Computed values

BLYP gives ordered ScFe₂Si₀.₅Ge₀.₅C (space group Amm2) (remark: doubtful: it includes the strain energy of another functional's geometry) a ΔH_mix relative to ScFe₂SiC (Cmcm) and ScFe₂GeC (Cmcm) of 8.454 meV atom⁻¹.